According to PBEsol on HSE06 geometries, W on Hf's site next to interstitial H in HfZrO4 (Pc) (polar orthorhombic phase, Hf and Zr in alternate (001) planes, charge +1, spin 1, about C1 symmetry, nucleus: H with 1 O at 0.97 Å, 1 W at 2.41 Å and 1 Zr at 2.41 Å, part of the defect, 2.41 Å from the atom with the most spin) has a ¹H isotropic hyperfine coupling constant of 5.45 MHz, an electron–nuclear dipolar coupling A_dip of ¹H (A∥ = A_iso + 2A_dip) of 4.27 MHz and a local spin population from Voronoi analysis of 0.018 electrons.
According to r2SCAN on HSE06 geometries, the H–C complex (H(i)–C(N)) in cubic BN (charge -1, spin 1/2, about Cs symmetry, nucleus: H with 1 N at 1.04 Å and 1 B at 1.39 Å, part of the defect, 1.39 Å from the atom with the most spin) (remark: this charge is never the stable one) has a ¹H isotropic hyperfine coupling constant of 7.00 MHz, an electron–nuclear dipolar coupling A_dip of ¹H (A∥ = A_iso + 2A_dip) of 26.0 MHz and a local spin population from Voronoi analysis of 0.071 electrons.
According to PBEsol on HSE06 geometries, the H–N complex (H(i)–N(P)) in zinc-blende GaP (F-43m) (charge 0, spin 1/2, about C3v symmetry, nucleus: H with 1 N at 1.04 Å, part of the defect, 2.12 Å from the atom with the most spin) has a ¹H isotropic hyperfine coupling constant of -14.1 MHz, an electron–nuclear dipolar coupling A_dip of ¹H (A∥ = A_iso + 2A_dip) of 20.4 MHz and a local spin population from Voronoi analysis of 0.186 electrons.
At the PBEsol on HSE06 geometries level, As on Ga's site next to interstitial H in zinc-blende GaAs (F-43m) (charge 0, spin 1/2, about C3v symmetry, nucleus: H with 1 As at 1.56 Å, part of the defect, 2.83 Å from the atom with the most spin) (remark: this charge is never the stable one) shows a ¹H isotropic hyperfine coupling constant of 4.44 MHz, an electron–nuclear dipolar coupling A_dip of ¹H (A∥ = A_iso + 2A_dip) of 0.62 MHz and a local spin population from Voronoi analysis of 0.012 electrons.